Calculated properties

r2SCAN run on trigonal Al1 O6 Pt1 Rh1 (#163) finished: calculated band-gap energy = 0.00 eV
r2SCAN run on rhombohedral Na2 O7 Pb1 V2 (#155) finished: calculated band-gap energy = 3.24 eV
HSE06 run on trigonal As1 Cl2 Gd2 (#164) finished: calculated band-gap energy = 0.00 eV
HSE06 run on monoclinic B3 Ca4 Gd1 O10 (#8) finished: calculated band-gap energy = 6.18 eV
HSE06 run on C3H4KN9O3 (P-1) finished: calculated band-gap energy = 3.64 eV
GW (G0W0@r2SCAN) run on Li2C2N8·2H2O (P-1) finished: calculated band-gap energy = 7.29 eV
HSE06 run on monoclinic Cl5 Cu1 Pt1 (#15) finished: calculated band-gap energy = 0.00 eV
HSE06 run on orthorhombic Ag3 Cs1 Er2 Te5 (#63) (remark: 4f levels left out) finished: calculated band-gap energy = 1.67 eV
HSE06 run on monoclinic K3 Sn1 Te3 (#14) finished: calculated band-gap energy = 2.02 eV
HSE06 run on monoclinic Cd1 Cl4 Mg1 (#12) finished: calculated band-gap energy = 5.39 eV
HSE06 run on monoclinic C14H14Br2NbO4 (#15) finished: calculated band-gap energy = 2.08 eV
HSE06 run on monoclinic Te12 V7 (#12) finished: calculated band-gap energy = 0.00 eV
HSE06 run on monoclinic Cl4 Mo3 S7 (#14) finished: calculated band-gap energy = 2.73 eV
r2SCAN+rVV10 run on RbBa2NpS5 (Immm) finished: calculated band-gap energy = 0.57 eV
HSE06 run on orthorhombic Fe1 Ni1 Rb2 S4 (#70) finished: calculated band-gap energy = 1.24 eV
HSE06 run on triclinic Br3 Hg1 Na1 (#2) finished: calculated band-gap energy = 3.15 eV
r2SCAN+rVV10 run on Fr3Ag3As2 (R-3m) finished: calculated band-gap energy = 1.65 eV
r2SCAN run on tetragonal As3 La2 Pd1 Rh4 (#115) finished: calculated band-gap energy = 0.00 eV
HSE06 run on rhombohedral O9 Ra3 Y4 (#155) finished: calculated band-gap energy = 4.38 eV
GW (G0W0@r2SCAN) run on cubic ZrV2O7 (#205) finished: calculated band-gap energy = 4.65 eV; vs observed: optical gap 2.05 eV (ceramic, 298 K, UV-vis absorption)
HSE06 run on monoclinic Al2 Li2 S3 Se1 (#5) finished: calculated band-gap energy = 4.36 eV
r2SCAN run on tetragonal Ir6 Ta1 Zr1 (#123) finished: calculated band-gap energy = 0.00 eV
HSE06 run on AuAlTe (C2/m) finished: calculated band-gap energy = 0.00 eV
HSE06 run on trigonal F6 Ir1 Li1 Na1 (#163) finished: calculated band-gap energy = 2.11 eV
HSE06 run on monoclinic C3H10N9NaO5 (#7) finished: calculated band-gap energy = 4.08 eV
HSE06 run on tetragonal Cd1 Mg2 Te5 Zn2 (#119) finished: calculated band-gap energy = 2.32 eV
r2SCAN run on orthorhombic Cu1 Ni3 Pt4 (#51) finished: calculated band-gap energy = 0.00 eV
r2SCAN+rVV10 run on triclinic C12H10Cl2N2 (#2) finished: calculated band-gap energy = 2.67 eV
HSE06 run on tetragonal Ge1 Se3 Y4 (#139) finished: calculated band-gap energy = 0.00 eV
r2SCAN+rVV10 run on triclinic Br12 Cs1 I7 (#2) finished: calculated band-gap energy = 0.49 eV
r2SCAN+rVV10 run on tetragonal Br4 Cu1 In1 (#112) finished: calculated band-gap energy = 1.36 eV
HSE06 run on rhombohedral Cs3 Pu3 S8 Sn1 (#166) finished: calculated band-gap energy = 0.24 eV